Crystal, Symmetry, Case, Functional, Remark, Result, observed
Ga2Ru4MnMg, P4/mmm, "P4/mmm configuration, 33% heteroatomic pairs", PET-OMat-S (machine-learned potential), -, atomic volume 13.9 Å³/atom, -
AlTi3Pt3Co, C222, -, PBEsol+DMFT, -, computed Eg 0.00 eV, -
8H-zinc(II) sulfide, -, -2.4% isotropic strain within the (11-20) plane, PBEsol, -, CBM effective mass 0.17 mₑ, unstrained ZnS (phase not stated): electron mass 0.27 m_e
Zr3HfSe2Te6, P2/m, -2.4% biaxial strain in the (010) plane, r2SCAN+rVV10, -, atomic volume 28.8 Å³/atom, -
PdNiBaP4, I-4m2, uniaxially strained by -1% along [100], rev-vdW-DF2, -, density of states within about 0.2 eV of the Fermi energy 0.361 states/eV per atom, -
Sn3Si5C6Ge2, P3m1, -, r2SCAN+rVV10, -, atomic volume 14.9 Å³/atom, -
TiCsS2, R3m, -, MVS, doubtful, density of states within about 0.2 eV of the Fermi energy 0.396 states/eV per atom; Fermi-surface average of vF 1.640 10⁵ m/s, -
MoMnIr6, P-6m2, -, MACE-MPA-0 (machine-learned potential), not the ground state, ΔEf -0.23 eV/atom, -